* ordered Mg0.5Cd0.5S0.5Se0.5 (space group No. 31), (100) face, 6.2 Å thick film: hybrid DFT (HSE06) mean NN distance 2.459 Å, slab thickness d between the centres of the outermost atoms 4.646 Å, smallest interatomic separation 2.367 Å
* ordered Ta0.5Nb1.5C (space group No. 31), (100) face, 9.2 Å thick film: DFT (r2SCAN) mean NN distance 2.128 Å, slab thickness d between the centres of the outermost atoms 7.723 Å, smallest interatomic separation 2.051 Å
* Ta4WMn5 (space group No. 123), (101) face, 11.8 Å thick film: DFT (r2SCAN) mean NN distance 2.518 Å, slab thickness d between the centres of the outermost atoms 11.01 Å, smallest interatomic separation 2.342 Å
* Zr3Al2O (space group No. 213), (001) face, 3.7 Å thick film: DFT (r2SCAN) mean NN distance 2.315 Å, slab thickness d between the centres of the outermost atoms 2.838 Å, smallest interatomic separation 2.085 Å